Compound	System	Functional	Remark	¹⁷O quadrupole coupling constant (C_Q) [MHz]
InGaZnO<sub>4</sub> in the amorphous state	O atom (bonded to 2 In and 1 Ga; 3.00 Å from the defect) at an O vacancy (charge 0; the missing O was bonded to 3 In and 1 Zn; nearest metals In at 1.7 Å, Zn at 1.7 Å, In at 2.3 Å, In at 2.6 Å and Ga at 3.6 Å)	LAK on r2SCAN geometries	such values missed their lab check; a learned potential made the glass	5.24